Computed values

Q: What does B3LYP give for CsKHgO2 in I4mm (on the lattice of CsRbHgO2)?
A: The calculated bandgap is 3.73 eV.

Task: estimate the WC result for TiSiO4 in I41/amd.
Answer: V/N 9.7 Å³/atom

Q: What does PET-MAD-S 1.6 (machine-learned potential) give for GaInBP3 in Imm2?
A: The lowest q = 0 optical phonon frequency ν_opt (minus sign if imaginary) is 77.11 cm^-1, the lattice thermal conductivity (κ_xx + κ_yy + κ_zz)/3 at 300 K is 26.71 W m⁻¹ K⁻¹ and the Tr(κ_L)/3 at 300 K with zero isotopic mass variance is 27.35 W m⁻¹ K⁻¹.

Task: estimate the B3LYP result for ZnPb2O2I2 in C2/m.
Answer: calculated bandgap 3.55 eV

Q: What does DFT-PBEsol give for ScGaAl2N4 in Cmmm (-1% biaxial strain in the (100) plane) (remark: without LO-TO splitting)?
A: The top zone-centre optical mode is 751 cm^-1.

Task: estimate the PET-MAD-S 1.6 (machine-learned potential) result for InGaBAs3 in Cm (remark: without LO-TO splitting).
Answer: top zone-centre optical mode 592 cm^-1

Q: What does r2SCAN+D3(BJ) give for As2Se3 in P-3m1 (under 4 GPa)?
A: The calculated smallest direct gap is 0.431 eV.
As measured, As2Se3 (phase not stated) at ambient pressure has a smallest direct gap of 2.0 eV (single crystal, 300 K, optical absorption).

Task: estimate the hybrid DFT (HSE06) result for NbHfC in Pmn21.
Answer: V/N 15.1 Å³/atom

Task: estimate the hybrid DFT (HSE06) result for Sc2TeSe3 in P-4m2.
Answer: calculated bandgap 0.00 eV

Q: What does DFT (r2SCAN) give for W2Mo2Si7Ge in I4mm (at 1.5 GPa)?
A: The a is 4.545 Å, the cell length c is 15.69 Å, the ρ is 8.495 g/cm^3, the avg. NN distance r_NN is 2.587 Å, the minimum distance from Ge to its nearest neighbors is 2.608 Å and the maximum distance from Ge to its first-shell neighbors is 2.656 Å.

Q: What does DFT (r2SCAN) give for Na2BaSrAs2 in P-4m2?
A: The ρ is 3.527 g/cm^3, the avg. NN distance r_NN is 3.165 Å, the average distance d_avg from Sr to the 4 nearest atoms is 3.135 Å and the average distance d_avg from Ba to the 4 nearest atoms is 3.227 Å.

Task: estimate the MS-B86bl result for CuMgKSe2 in P2/c.
Answer: enthalpy of formation -0.92 eV/atom

Task: estimate the PET-OMAD-S (machine-learned potential) result for Al3InP4 in Cm.
Answer: lowest q = 0 optical phonon frequency ν_opt (minus sign if imaginary) 65.53 cm^-1

Task: estimate the EAM (force field) result for Ag5Pt in Cmmm.
Answer: K_0 119 GPa

Task: estimate the SevenNet-l3i5 (machine-learned potential) result for HgZnGe2Bi4 in I-4.
Answer: C44 6.03 GPa, ν_H 0.428, polycrystalline P-wave velocity 2.389 km s⁻¹, transverse sound velocity v_t of the polycrystalline aggregate 0.845 km s⁻¹ and elastic-constant Debye temperature T_D 87.24 K

Q: What does hybrid DFT (HSE06) give for BaSbAsO6 in P312 (under 16 GPa)?
A: The calculated smallest direct gap is 5.837 eV.

Task: estimate the DFT-PBEsol result for Mg5S4Se in I4/mmm (remark: without LO-TO splitting).
Answer: top zone-centre optical mode 348 cm^-1

Task: estimate the SevenNet-l3i5 (machine-learned potential) result for Hf2TaNb3N6 in R32.
Answer: V/N 11.2 Å³/atom

Q: What does hybrid DFT (HSE06) give for Al4Cd3ZnAs4O4 in P1?
A: The enthalpy of formation is -1.04 eV/atom.

Task: estimate the DFT-PBEsol result for CuLiNaPS4 in I-4 (+1.6% biaxial (001) strain at constant perpendicular cell length) (remark: without LO-TO splitting).
Answer: top zone-centre optical mode 505 cm^-1

Task: estimate the DFT-PBEsol result for AlV3Nb2 in R-3m (-1.2% biaxial strain parallel to (11-20)).
Answer: lowest q = 0 optical phonon frequency ν_opt (minus sign if imaginary) 142.3 cm^-1

Task: estimate the OFR2 result for Cu3Au-type SnNi3 (+3% biaxial (001) strain at constant perpendicular cell length).
Answer: DOS within ~0.2 eV of E_F 0.718 states/eV per atom, mean Fermi speed 1.410 10⁵ m/s, energy difference ΔE with respect to the unstrained lattice 26.21 meV atom⁻¹ and half-trace of the in-plane stress tensor (compression negative) 10.76 GPa

Task: estimate the BLYP result for RuGe2 in C2/m.
Answer: V/N 17.1 Å³/atom

Q: What does rVV10 give for TlSiS3 in P-31m?
A: The shear modulus (VRH average) is 13.64 GPa, the Young's modulus (Voigt–Reuss–Hill average) is 35.78 GPa, the C11 is 83.89 GPa, the C12 is 31.59 GPa, the C13 is 11.17 GPa and the C33 is 38.77 GPa.

Task: estimate the DFT (r2SCAN) result for Zn2Pd3PtSi4 in C2.
Answer: DOS within ~0.4 eV of E_F 0.282 states/eV per atom, ω_max(Γ) of the simulation cell 396.8 cm^-1 and mixing energy relative to ZnPt2Si2 and ZnPd2Si2 in the C2/m structure -4.137 meV atom⁻¹

Q: What does DFT (r2SCAN) give for InAlP2 in Cm?
A: The shear modulus (VRH average) is 41.40 GPa, the Young's modulus (Voigt–Reuss–Hill average) is 105.7 GPa, the ω_max(Γ) of the simulation cell is 424.1 cm^-1, the mixing energy relative to InP and AlP in the P63mc structure is 18.87 meV atom⁻¹, the ν_H is 0.277 and the Vickers hardness H_V from an empirical formula is 6.252 GPa.

Task: estimate the DFT (r2SCAN) result for Sn2HfGeO8 in Cmm2.
Answer: average electron effective mass 0.29 m₀

Task: estimate the LAK result for CdMgS2 in R3m.
Answer: V/N 24.6 Å³/atom

Q: What does DFT-PBEsol give for MgP2 in Pna21?
A: The average electron effective mass is 0.49 m₀.

Task: estimate the DFT-PBEsol result for AlAuTi in I4mm.
Answer: K_0 142 GPa

Q: What does DFT (r2SCAN) give for ZnCa2O3 in P-3m1?
A: The V/N is 12.3 Å³/atom.

Q: What does r2SCAN+D3(BJ)-ATM give for BaCdOPo in P63mc (+2.25% biaxial strain in the (10-10) plane, other dimensions held) (remark: doubtful)?
A: The average ε_∞ is 6.426 and the n_∞ (orientational average) is 2.535.